Crystal	Functional	Remark	Tungsten-carbon distance in the activated complex (bond being broken) [Å]	Magnitude of the imaginary frequency at the transition state in the rigid-slab approximation [cm^-1]	net adsorbate charge at the transition state from Bader analysis [e]	E_ZPE(TS) − E_ZPE(IS) [eV]
scission of surface-bound W(C2H4)F5 into surface-bound WF5 and C2H4 on W(110)	rev-vdW-DF2	the saddle is mainly another motion than the bond's breaking	3.27	62	-1.96	0.00